* WSiO4 (P-421m): GGA-PBE formation energy -2.07 eV atom⁻¹